{"compound": "bct Sn", "space_group": "I4/mmm", "method": "r²SCAN", "reflectance (450 nm) [%]": 86, "reflectance (550 nm) [%]": 84, "reflectance (633 nm) [%]": 88, "reflectance (650 nm) [%]": 88}
{"compound": "SnTe2Se", "space_group": "Cmcm, #63", "method": "r2SCAN+rVV10", "states at Fermi level with spin-orbit coupling [per eV per atom]": 0.37}